Computed values

| formula | functional | remark | ΔE_seg (reference: most stable solute site in bulk Rh, negative = segregation favored) [eV] |
|---|---|---|---|
| Mo GB diffusion in fcc Rh (along the Σ3(112)[1-10] STGB) | RPBE | the same calculation in r2SCAN missed its lab check | -0.06 |